Computed values

dissociation of adsorbed SiHCl2 into adsorbed SiHCl and Cl on Ru(0001) by optB88-vdW//rev-vdW-DF2 (remark: the same calculation in rev-vdW-DF2 missed its lab check; the barrier may be far too high, as the path may not begin at the reactant's lowest pose) => intrinsic activation energy of the surface step, from the adsorbed reactant 0.53 eV